Calculated properties

When the tetragonal platinum(II) sulfide (101) surface (film 9.0 angstroms in thickness) is calculated with r²SCAN, the electron affinity is 5.06 eV.
When the (11-20) surface of Ga4AlSb5 (space group R3m) (8.8 Å film) is calculated with PBEsol, the electron affinity is 4.04 eV.
When a 2D sheet of monoclinic Sn2Ge2S3Te (space group Pm) (1 layer thick) is calculated with LDA (remark: doubtful), the electron affinity is 4.51 eV.
When the (110) surface of zinc-blende AlAs (space group F-43m) (22.3 Å film) is calculated with PBEsol, the electron affinity is 4.43 eV. Experimentally, AlAs (F-43m) has an electron affinity of 3.5 eV (300 K).
When the trigonal GaAlN2 (11-20) surface (space group P3m1) (film 6.3 angstroms in thickness) is calculated with HSE06@PBE, the electron affinity is 3.32 eV.
We ran PBE on the monoclinic CuGaSSe (010) surface (space group Cc) (film 7.8 angstroms in thickness) and found that its electron affinity is 4.08 eV.
We ran PBE on a 2D sheet of tungsten ditelluride (WTe2) and found that its electron affinity is 3.59 eV.
When the (100) surface of Sc2S2Se (space group I-4m2) (11.3 Å film) is calculated with r²SCAN, the electron affinity is 5.62 eV.
We ran PBE on the monoclinic In4NPAs2 (010) surface (space group Cm) (film 4.1 angstroms in thickness) and found that its electron affinity is 3.76 eV.
We ran r²SCAN on a 2D sheet of W2MoS4Se2 and found that its electron affinity is 4.02 eV.
We ran HSE06@PBE on the 2H-aluminum nitride (11-20) surface (film 9.3 angstroms in thickness) and found that its electron affinity is 2.48 eV. Measurements on AlN (P63mc) find an electron affinity of 1.9 eV.
We ran HSE06 on a sheet of Mg2CaCl6 (space group C2/m) (2 layers) and found that its electron affinity is 2.16 eV.
We ran rev-vdW-DF2 on a 2D sheet of Pt3Te2Se4 and found that its electron affinity is 4.25 eV.
When the monoclinic NiNbO4 (001) surface (space group P2/c) (film 5.0 angstroms in thickness) is calculated with r²SCAN, the electron affinity is 6.47 eV.
When Vac_W^{0} in a sheet of tungsten disulfide (WS2) (36-atom supercell) is calculated with PBE, the electron affinity is 5.36 eV.
We ran PBE on the (001) facet of tetragonal calcium molybdate (CaMoO4) (space group I41/a) (film 5.5 angstroms in thickness) and found that its electron affinity is 3.45 eV.